P-substituted RuAl(110) (one Al replaced in the terminating Al/Ru plane) | RPBE on rescaled rev-vdW-DF2 geometries (remark: the same calculation in rev-vdW-DF2 missed its lab check on pure metals) | substitution energy (P taken from gaseous PH3 minus 3/2 H2, Al returned to solid Al): -0.57 eV | segregation energy (from the like site 4.2 Å deep, negative if this site is favored): -0.63 eV
substitutional Sn at a lattice site 3.9 Å below the stepped Ru(10-15) surface | r²SCAN+rVV10 on rescaled rev-vdW-DF2 geometries (remark: the same calculation in rev-vdW-DF2 missed its lab check on pure metals) | substitution energy (Sn taken from solid α-Sn, Ru returned to solid Ru): 0.57 eV
B in place of one Mo atom 3.0 Å below the Mo(100) surface | r²SCAN+rVV10 on rescaled rev-vdW-DF2 geometries (remark: the same calculation in rev-vdW-DF2 missed its lab check on pure metals) | substitution energy (B taken from gaseous BH3 minus 3/2 H2, Mo returned to solid Mo): 0.81 eV | segregation energy (from the like site 4.6 Å deep, negative if this site is favored): -0.64 eV
Cu(110) slab with a single W-for-Cu substitution at 1.2 Å depth | BEEF-vdW on rescaled rev-vdW-DF2 geometries (remark: the same calculation in rev-vdW-DF2 missed its lab check on pure metals) | substitution energy (W taken from solid W, Cu returned to solid Cu): 2.28 eV | segregation energy (from the like site 3.7 Å deep, negative if this site is favored): 0.12 eV
Ni in place of one Co atom 0.2 Å below the Al/Co-terminated CoAl(110) surface | rev-vdW-DF2 (remark: this method missed its lab check on pure metals) | substitution energy (Ni taken from ferromagnetic solid Ni, Co returned to ferromagnetic solid Co): -0.54 eV | segregation energy (from the like site 4.1 Å deep, negative if this site is favored): -0.50 eV
H-substituted Al3Sc(111) (one Al replaced in the terminating Al/Sc plane), H sits at the side of the vacancy, whose formation is included | RPBE on rescaled rev-vdW-DF2 geometries (remark: the same calculation in rev-vdW-DF2 missed its lab check on pure metals; metastable, as the impurity lies lower away from the site) | substitution energy (H taken from gaseous ½ H2, Al returned to solid Al): 0.79 eV | segregation energy (from the like site 4.9 Å deep, negative if this site is favored): -0.85 eV
In incorporated at one Si lattice site lying 2.1 Å under the mixed Ru/Si termination of CsCl-type RuSi(110) | r²SCAN+rVV10 on rescaled rev-vdW-DF2 geometries (remark: the same calculation in rev-vdW-DF2 missed its lab check on pure metals) | substitution energy (In taken from gaseous InH3 minus 3/2 H2, Si returned to solid Si): 0.28 eV | segregation energy (from the like site 4.2 Å deep, negative if this site is favored): 0.17 eV
Si-terminated NbSi2(10-12) slab with one Al atom substituted for Si in its uppermost atomic plane | r²SCAN+rVV10 on rescaled rev-vdW-DF2 geometries (remark: the same calculation in rev-vdW-DF2 missed its lab check on pure metals) | substitution energy (Al taken from solid Al, Si returned to solid Si): 0.68 eV | segregation energy (from the like site 4.1 Å deep, negative if this site is favored): 0.34 eV
NiSi(111) slab with one Pd atom substituted at the Ni site 1.7 Å below its Ni/Si-terminated surface, axes b < a < c | rev-vdW-DF2 (remark: this method missed its lab check on pure metals) | substitution energy (Pd taken from solid Pd, Ni returned to ferromagnetic solid Ni): 0.14 eV | segregation energy (from the like site 4.0 Å deep, negative if this site is favored): -0.08 eV
Cu_Ta in TaSi2(10-12) (Si-terminated, site depth 0.8 Å) | RPBE on rescaled rev-vdW-DF2 geometries (remark: the same calculation in rev-vdW-DF2 missed its lab check on pure metals) | substitution energy (Cu taken from solid Cu, Ta returned to solid Ta): 1.58 eV | segregation energy (from the like site 4.2 Å deep, negative if this site is favored): -1.67 eV
Ga in place of one Mo atom 5.0 Å below the Si-terminated tetragonal MoSi2(112) surface | rev-vdW-DF2 (remark: this method missed its lab check on pure metals) | substitution energy (Ga taken from gaseous GaH3 minus 3/2 H2, Mo returned to solid Mo): 2.15 eV
Ga substituting for one Al atom at a depth of 2.3 Å in Al-terminated θ-CuAl2(001) | rev-vdW-DF2 (remark: this method missed its lab check on pure metals) | substitution energy (Ga taken from gaseous GaH3 minus 3/2 H2, Al returned to solid Al): -1.31 eV | segregation energy (from the like site 4.7 Å deep, negative if this site is favored): -0.01 eV